Simulation summary

WC run on MgCaGe (#216), -3% (111) biaxial strain finished: calculated direct gap Eg,dir = 0.987 eV